N at the symmetric [1-210] tilt grain boundary with (20-21) boundary plane in hcp Ru (area per solute atom of 0.72 nm²) was studied in RPBE (remark: the same calculation in r2SCAN missed its lab check), where its energy change on moving the solute from an interstitial site in bulk Ru to the most stable segregation site equals -1.16 eV.